At the r²SCAN level, Cu24Zr76 glass (remark: a learned potential made the glass) shows a volumetric mass density of 6.87 g/cm³.
According to r²SCAN, amorphous Fe51Co34Zr15 (remark: a learned potential made the glass) has a constant-volume specific heat (harmonic approximation, 500 K) of 0.390 J/(g K) and a constant-volume specific heat (harmonic approximation, 600 K) of 0.394 J/(g K).